Calculated properties

r2SCAN meta-GGA gives Ge₂BiSbTe₅ (Cm, no. 8) (-1.5% biaxial strain parallel to (001)) a volume of 32.1 Å³ per atom.

PBEsol+D3(BJ) gives GaBNAs (P-6m2, no. 187) (at 0.5 gigapascals) (remark: doubtful: it relaxed to a cell whose proportions differ from the given one's by over 8%) a volume of 15.9 Å³ per atom.

PET-OMat-S (machine-learned potential) predicts that Mn₂FeTe₃ (R-3c, no. 167) (-3% biaxial strain parallel to (0001)) (remark: doubtful: it relaxed to a cell whose proportions differ from the given one's by over 8%) has a volume of 21.0 Å³ per atom.

DFT (PBE) gives Cd2SeTe (P3m1) a volume of 33.0 Å³ per atom.

r2SCAN meta-GGA gives BaSnN₃ (Pm-3m, no. 221) a volume of 15.5 Å³ per atom.

MACE-MPA-0+D3(BJ) (machine-learned potential) gives GeSi₆C₇ (I-4m2, no. 119) (-3% biaxial strain parallel to (100)) a volume of 10.1 Å³ per atom.

DFT (PBE) predicts that LaAlSc₂O₆ (P-3m1, no. 164) has a volume of 13.3 Å³ per atom.

EAM (force field) predicts that TiPtCuAl₃ (Amm2, no. 38) (remark: doubtful: it relaxed to a cell whose proportions differ from the given one's by over 8%) has a volume of 15.3 Å³ per atom.

DFT (PBE) predicts that CuGaSeTe (P4/mmm, no. 123) has a volume of 21.0 Å³ per atom.

DFT-LDA predicts that Hf₂ZrGeO₈ (Pmm2, no. 25) has a volume of 10.4 Å³ per atom.

r2SCAN meta-GGA predicts that PbSi₅Ge₄C₂ (Cm, no. 8) (+0.5% biaxial strain parallel to (001)) has a volume of 18.8 Å³ per atom.

DFT (PBE) gives TiPt₃Si₄ (Pm, no. 6) a volume of 15.5 Å³ per atom.